Calculated properties

formula & system & method & remark & log10 of the uptake rate on W(110) over that on SiO2 (150 °C) \\
\hline
clean W(110) vs. amorphous SiO2 with 4.1 OH/nm² & initial uptake of HfCl4 after the inhibitor trimethoxy(propyl)silane (100 Pa; a full layer wherever it stays), precursor at 10 Pa & transition-state theory on rev-vdW-DF2//r²SCAN+rVV10 (no better than guessing on published processes) & this method missed its lab check on sticking probabilities; first steps on ideal surfaces, not a film's selectivity; one patch of a glass that a learned potential made; the slab has a lower form; this approach missed its lab check on selectivity & 0.1 \\